First-principles data

r²SCAN+rVV10//rev-vdW-DF2 run on the reaction Mo((CH3)3CN)2(N(CH3)2)2* → Mo((CH3)3CN)(N(CH3)2)2* + (CH3)3CN* on Si-terminated hexagonal MoSi2(10-11) (remark: this method puts whole depositions too far uphill) finished: reaction energy E_rxn, non-interacting separate adsorbates = -1.60 eV
harmonic transition-state theory on r²SCAN+rVV10//rev-vdW-DF2 run on SiH2Cl2(a) → SiHCl2(a) + H(a) step on the C49-TiSi2(021) slab terminated by Si (bulk cell with a < c < b) (remark: the same calculation in rev-vdW-DF2 missed its lab check on barriers; no saddle was found on the path) finished: lg(k_fwd/s⁻¹) at 200 °C = 12.1, lg(k_fwd/s⁻¹) at 300 °C = 12.2, lg(k_fwd/s⁻¹) at 400 °C = 12.3, base-10 logarithm of the per-site reverse rate constant in s⁻¹ at 300 °C and unit coverages = 2.8, log10 of the reactive sticking probability at 300 °C = -0.9
rev-vdW-DF2 run on elementary step SiHCH3* + * → SiCH3* + H* on W(110) (remark: this method missed its lab check) finished: forward barrier Ea,fwd, referenced to the adsorbed reactant = 0.03 eV
r²SCAN+rVV10//rev-vdW-DF2 run on *CH3N(CH)CH3 + *O → *CH3N(C)CH3 + *OH on Ru(0001) (remark: not checked against measurements) finished: reaction energy E_rxn, non-interacting separate adsorbates = 0.04 eV
r²SCAN+rVV10 run on single Bi adatom on a free-standing h-BN monolayer containing a divacancy, adatom at its binding site (remark: this method missed its lab check) finished: distance from the sheet's mid-plane = 1.38 Å
r²SCAN with half a core hole run on a-InGaZnO4, O atom (neighbours Zn at 2.04 Å (which has 4 O), In at 2.08 Å (5 O), Zn at 2.09 Å (4 O), In at 2.11 Å (5 O); 2.75 Å from the defect) at an O vacancy (charge 0; the missing O was bonded to 2 In and 1 Zn; nearest metals Zn at 1.7 Å, In at 1.8 Å, In at 2.2 Å, Zn at 2.7 Å and Zn at 3.1 Å) (remark: such values missed their lab check; a learned potential made the glass) finished: O K-edge absorption onset shift relative to the same atom without the defect = -0.67 eV, shift in the center of gravity of the O K-edge absorption relative to the same atom without the defect = -0.19 eV
RPBE on rescaled r²SCAN geometries run on Cu in Fm-3m, free-standing 1.02 nm diameter [110] nanowire, 18 atoms per repeat finished: N(EF) = 0.305 states/(eV atom)
ωB97M-V/SMD//B3LYP-D4 run on third transition state in the aqueous oxidation of the Ge-Si bond of Ge(SiH3)(OH)2-SiH3 (a cluster model of SiGe) by H2O2 with NH3, 3 further explicit waters, etchant at 1 mol/L, its parts already together, multistep oxidation; at this point: Ge-O forms, Si-O forms and O-O breaks finished: WBI of the Ge–Si bond to the leaving group = 0.05, intrinsic atomic orbital partial charge on the central germanium atom = 0.44 e, q_IAO(leaving Si) = 0.98 e, Wiberg bond order of the Ge–O bond being formed = 0.12
r²SCAN+rVV10 run on HNMe2 adsorbed on hydroxylated anatase TiO2(001), with 4.7 terminal OH per nm², molecularly adsorbed at 0.78 per nm² (remark: the real surface's reconstruction is left out; at best metastable, as a reacted form is lower in r2SCAN+rVV10) finished: E_def(surface) = 0.55 eV, adsorbate deformation energy = 0.03 eV, interaction energy (E_int) of the distorted fragments, adsorbate and surface = -1.75 eV, nonlocal dispersion contribution to the adsorption energy = -0.31 eV
r²SCAN+rVV10 run on SnF4(001), top Sn atom (originally bonded to 6 F) carrying 2 NMe2 (the surface has 2 F fewer), surface area of 1.65 nm² per cell (remark: a state may be metastable) finished: atomic charge of Sn from Bader analysis = 2.50 e, Σq_Bader over the ligands = -0.67 e, outward relaxation of the Sn atom = 0.48 Å, shortest bond distance from the Sn atom to the surface = 2.10 Å, remaining back-bond count of the Sn atom to the surface = 3
r²SCAN run on Zr3Al in Pm-3m, off-center Cl on Zr's site (remark: not checked against measurements) finished: formation energy above that of the most favorable Cl site, at the Zr-rich extreme where the formation energy of a native defect falls to zero = 0.65 eV, formation energy above that of the most favorable Cl site, at the Al-rich extreme where the formation energy of a native defect falls to zero = 0.00 eV, ΔEf relative to the most stable Cl site (midpoint chemical potentials) = 0.00 eV
CCSD(T) with measured sublimation enthalpies and rev-vdW-DF2's formation energy of the solid run on reaction TaI5(g) + 2 SiCl4(g) + 13/2 H2(g) → TaSi2(s) + 8 HCl(g) + 5 HI(g) finished: ΔHr at 298 K = 7.32 eV